r2SCAN on HSE06 geometries predicts that Sc on Hf's site next to interstitial Li in monoclinic HfO2 (P21/c) (charge +1, spin 1/2, about C1 symmetry, nucleus: O with 1 Li at 2.07 Å, 2 Hf at 2.08 to 2.16 Å and 1 Sc at 2.10 Å, 2.62 Å from the atom with the most spin) has a quadrupole coupling eQVzz/h of ¹⁷O of -2.37 MHz and a net spin on the atom (in its Voronoi cell) of 0.109 electrons.
HSE06-D3(BJ)//r2SCAN+rVV10 gives the reaction Si-O-H* + Zr(NMe2)4 → Si-O-Zr(NMe2)3* + HNMe2 (next cycle's ligand exchange; following O-H* + SiCl4 → O-SiCl3* + HCl and then O-SiCl3* + H2O → O-SiCl2(OH)* + HCl and then O-SiCl2(OH)* + H2O → O-SiCl(OH)2* + HCl and then O-SiCl(OH)2* + H2O → O-Si(OH)3* + HCl; the grafted Si is bonded to one O of the surface) on α-cristobalite SiO2(101) slab with 4.9 single Si–OH groups per square nanometer of surface (1.63 nm² cell) (remark: r2SCAN+rVV10 missed its lab check on barriers; no saddle was found; the barrier from the intact adsorbed state is unknown) an overall barrier (largest rise from any state to a later one, desorption included) of 0.64 eV.
LC-ωPBE-D3(BJ)/SMD//B3LYP-D4 predicts that the aqueous cleavage of the Si-O bond of Si(OSiH3)2(O⁻)-OSiH3 (a cluster model of SiO2 in an alkali) by HF2⁻ (3 further explicit waters, etchant at 1 mol/L, associative path) (remark: this method missed its lab check; continuum solvation is poor at so high a charge) has a Gibbs energy barrier at 25 °C (largest rise from the reactants or any minimum reached first) of 52.9 kJ/mol and a log10 of the Eyring rate per bond in s⁻¹ (25 °C, 1 mol/L of etchant) of 3.5.
G0W0@ωB97X-D3(BJ)//ωB97X-D3(BJ) predicts that gaseous W(NtBu)2(NMe2) (name: bis(tert-butylimido)(dimethylamido)tungsten) (remark: not checked against measurements) has a binding energy of occupied level 13 (counted from the highest, with levels of like energy grouped) of 14.0 eV, a binding energy of occupied level 14 (counted from the highest, with levels of like energy grouped) of 14.9 eV, a binding energy of occupied level 15 (counted from the highest, with levels of like energy grouped) of 15.0 eV, a binding energy of occupied level 16 (counted from the highest, with levels of like energy grouped) of 15.4 eV, a binding energy of occupied level 17 (counted from the highest, with levels of like energy grouped) of 15.6 eV and a binding energy of occupied level 18 (counted from the highest, with levels of like energy grouped) of 16.0 eV.